Calculated properties

We ran r²SCAN on a neutral V_Ge center (site 2 of 3) in MgFe6Ge6 (magnesium iron germanide) [P6/mmm, no. 191] (39-atom cell) and found that its mean outward relaxation of the nearest neighbours around the defect is 0.005 Å and its maximum atomic displacement in the host lattice is 0.091 Å.
When a neutral Hg_i center in Rb-Hg compound Rb5Hg19 [I4/m, no. 87] (24-atom cell) is calculated with vdW-DF-C09, the electronic density of states near the Fermi level (within about 0.4 eV) is 0.357 states/eV per atom.
We ran HSE06 on a neutral Vac_V center (8-fold site) in V-Au compound V3Au2 [I4/mmm, no. 139] (25-atom cell) and found that its electronic density of states near the Fermi level (within about 0.4 eV) is 0.603 states/eV per atom.
We ran r²SCAN on the (110) surface of CoNi3 [P4/mmm] (3.5 Å film) and found that its work function Φ is 4.88 eV.